Simulation summary

CdBi2O6 (space group #162) by MN12-L → calculated minimum vertical band gap 0.744 eV
InGa5Al2P2As6 (space group Fmm2), -4.5% biaxial strain in the (001) plane by AK13 → calculated minimum vertical band gap 1.845 eV
anticotunnite lithia, uniaxial strain ∥ [001]: +0.75% by r²SCAN0 → calculated minimum vertical band gap 8.853 eV
InAl2GaAs2P2 (space group Cm) by r2SCAN → calculated minimum vertical band gap 1.275 eV
kesterite copper zinc tin sulfide, uniaxial strain ∥ [110]: -3.6% by SG4 (remark: doubtful: the gap is so narrow that the bands may be crossed or inverted) → calculated minimum vertical band gap 0.143 eV
C3Cl3N3 (space group #15) by HSE06+D3 → calculated minimum vertical band gap 5.535 eV, hole effective mass (harmonic mean over directions) 2.011 m0
orthorhombic zinc silicon nitride, [001], [100] shear strain component = +1.5% by HSEsol → calculated minimum vertical band gap 5.111 eV
GeC (space group P3m1), at 6 GPa by GW (G₀W₀@r²SCAN) → calculated minimum vertical band gap 4.251 eV
Al6P4SbAs (space group #21) by evGW@r²SCAN → calculated minimum vertical band gap 2.062 eV
MgSn2I6 (space group C2/m) by HSE06 → calculated minimum vertical band gap 2.891 eV
MgSn5O6 (space group #99) by HSE06@PBE → calculated minimum vertical band gap 2.102 eV
Zn2Cd2SeTe3 (space group Amm2) by r²SCANh → calculated minimum vertical band gap 1.465 eV, median of the optical transition energies 5.424 eV
AgC6F5 (space group Cmcm), +1.12% shear strain between [001] and [100] by PBE0 → calculated minimum vertical band gap 5.425 eV
RbScS2 (space group #194) by DD-PBE0 → calculated minimum vertical band gap 4.047 eV
LaF2I (space group #166), +3% (0001) biaxial strain by r²SCAN+D3(BJ) (remark: doubtful: two programs disagree under rev-vdW-DF2) → calculated minimum vertical band gap 3.554 eV
BAl4P4As (space group #82) by HSE06 → calculated minimum vertical band gap 2.499 eV, hole effective mass (harmonic mean over directions) 0.320 m0